First-principles data

Formula, System, Functional, Result
exchange reaction TaCl5(g) + Zn(C2H5)2(g) → Ta(C2H5)Cl4(g) + Zn(C2H5)Cl(g), -, ωB97X-D3(BJ), "new Ta–C bond length in the first product 2.13 Å; Mayer's bond order for the new tantalum-carbon bond in the first-listed product 1.06; q_Ta (Hirshfeld, product 1) 0.62 e; new Zn–Cl bond length in the second product 2.11 Å; Zn–Cl Mayer bond order in the second product (new bond) 1.02; Hirshfeld charge at the Zn center of the second product 0.50 e"
gaseous TaMeCl4, name: tetrachloro(methyl)tantalum, ωB97X-D3(BJ), distance between Ta and C 2.134 Å; minimum center–ligand bond length r(Ta–Cl) 2.278 Å; maximum centre-to-ligand Ta–Cl distance 2.312 Å; smallest C–Ta–Cl valence angle 85 °; widest angle at tantalum between Ta–C and Ta–Cl bonds 117 °; smallest angle between two Ta–Cl bonds at the same Ta atom 91 °
gaseous Ta(iPr)F4⁺, "doublet, cation of: tetrafluoro(isopropyl)tantalum", ωB97X-D3(BJ), central atom–ligand distance d(Ta–C) 2.505 Å; central atom–ligand distance d(Ta–F) 1.825 Å; smallest C–Ta–F valence angle 81 °; widest angle at tantalum between Ta–C and Ta–F bonds 177 °; smallest angle between two Ta–F bonds at the same Ta atom 97 °; largest F–Ta–F bond angle 119 °
gaseous Ta(CF3)Cl4, -, PBE0-D3(BJ), "d(Ta-C), centre to ligand 2.257 Å; shortest center-to-ligand Ta-Cl distance 2.248 Å; longest center-to-ligand Ta-Cl distance 2.284 Å; q_IAO of the central Ta 1.27 e; Bader charge of the central Ta atom 2.52 e"
"post-reactive complex for Ta(CH3)3Cl2 + BH3 → TaH(CH3)2Cl2 + BH2CH3 (ligand exchange, gas phase)", spin multiplicity 1, ωB97X-D3(BJ), d(Ta–C) for the bond broken by the reaction 3.83 Å; bond order (Mayer) of the Ta–C bond broken on going from reactants to products 0.00; d(B–H) for the bond broken by the reaction 1.27 Å; bond order (Mayer) of the B–H bond broken on going from reactants to products 0.57; Ta-H internuclear distance for the bond formed in going from reactants to products 2.00 Å; Mayer bond index of the Ta-H bond that the reaction creates 0.35
gaseous Ta(iPr)F4⁻, "doublet, anion of: tetrafluoro(isopropyl)tantalum", ωB97X-D3(BJ), central atom–ligand distance d(Ta–C) 2.192 Å; minimum center–ligand bond length r(Ta–F) 1.947 Å; maximum centre-to-ligand Ta–F distance 1.958 Å; smallest C–Ta–F valence angle 86 °; widest angle at tantalum between Ta–C and Ta–F bonds 114 °; smallest angle between two Ta–F bonds at the same Ta atom 84 °
gaseous TaEt5, -, PBE0-D3(BJ), "d(Ta-C), centre to ligand 2.173 Å; q_IAO of the central Ta 1.39 e; Bader charge of the central Ta atom 2.27 e"
gaseous TaMe3⁺, "doublet, cation of: trimethyltantalum", ωB97X-D3(BJ), central atom–ligand distance d(Ta–C) 2.069 Å; θ_C-Ta-C 113 °
gaseous TaMe4⁻, "triplet, anion of: tetramethyltantalum", ωB97X-D3(BJ), central atom–ligand distance d(Ta–C) 2.233 Å; smallest angle between two Ta–C bonds at the same Ta atom 103 °; largest C–Ta–C bond angle 122 °
gaseous TaEt⁻, "quartet, anion of: ethyltantalum", ωB97X-D3(BJ), central atom–ligand distance d(Ta–C) 2.193 Å